DFT results

PET-MAD-S 1.6 (machine-learned potential) gives trigonal La-Pd-In compound La2Pd6In(10-11) surface in P-3m1 (film 11.6 angstroms in thickness) a surface energy σ of 1.13 J/m2.
hybrid DFT (HSE06) predicts that tetragonal Fr4OCl2(100) surface in I4/mmm (film 14.5 angstroms in thickness) has a surface energy σ of 0.08 J/m2.
hybrid DFT (HSE06) gives the (100) surface of AgBGeO4 in I-4 (4.9 Å film) a surface energy σ of 0.40 J/m2.
DFT-PBEsol gives the (110) surface of Fe3Al2B2 in Cmmm (5.7 Å film) a surface energy σ of 3.14 J/m2.